Simulation summary

Within WC, CaPt2GaPb (P4/nmm) is found to have a density of states within about 0.2 eV of the Fermi level of 0.484 states/eV per atom. Within PET-MAD-S 1.6 (machine-learned potential), PtAgCuAl (Pmmm) (-0.8% biaxial strain in the (001) plane) is found to have an energy relative to the unstrained cell of 1.432 meV/atom and a mean in-plane stress, positive in tension of -1.972 GPa. Within DFT (PBEsol), Pu (Fddd, No. 70) (+3.6% biaxial strain in the (010) plane, other dimensions held) is found to have a density of states within about 0.2 eV of the Fermi level of 2.239 states/eV per atom, a mean Fermi velocity of 2.369 10⁵ m/s, an energy relative to the unstrained cell of 76.59 meV/atom and a mean in-plane stress, positive in tension of 18.30 GPa. Within HSE06 hybrid DFT, MgLu2B6 (P63/mmc) is found to have a density of states within about 0.4 eV of the Fermi level of 0.197 states/eV per atom. Ni2Ge (P63/mmc) (+1.6% uniaxial strain along [11-20], other dimensions held) was studied in PET-OMAD-S (machine-learned potential), where its energy relative to the unstrained cell equals 2.509 meV/atom and its uniaxial stress, positive in tension equals 4.247 GPa. Within r2SCAN meta-GGA, Mn3FeNi4 (P2/m, No. 10) is found to have a density of states within about 0.2 eV of the Fermi level of 0.475 states/eV per atom, a spin polarisation near the Fermi level of -49.72 % and a largest spin moment on one atom of 3.682 μB. AgRu7 (Fm-3m, No. 225) was studied in r2SCAN meta-GGA, where its formation energy equals 0.39 eV/atom. Y3RhAgPdGa3 (P-6, No. 174) (+1.5% uniaxial strain along [11-20], other dimensions held) was studied in r2SCAN meta-GGA, where its mean distance to the nearest neighbour equals 2.771 Å, its shortest distance from Pd to its first shell of neighbours equals 2.826 Å and its longest distance from Pd to its first shell of neighbours equals 2.917 Å. Ga3B3As4Bi2 (P3m1, No. 156) (+1.5% uniaxial strain along [11-20]) was studied in r2SCAN meta-GGA, where its volume equals 20.8 Å³/atom. Within DFT (PBEsol), CeNi2P2 (I4/mmm, No. 139) (+1.6% biaxial strain in the (100) plane) is found to have an energy relative to the unstrained cell of 6.330 meV/atom and a mean in-plane stress, positive in tension of 4.359 GPa. InAl3P4 (Amm2) (-1% biaxial strain in the (100) plane) was studied in DFT (PBEsol), where its static dielectric constant equals 11.2. NbV7C8 (P3m1, No. 156) was studied in PET-OMat-S (machine-learned potential), where its elastic constant C11 equals 227.0 GPa, its elastic constant C12 equals 398.6 GPa, its elastic constant C13 equals 76.30 GPa, its elastic constant C33 equals 258.9 GPa and its elastic constant C44 equals 84.20 GPa.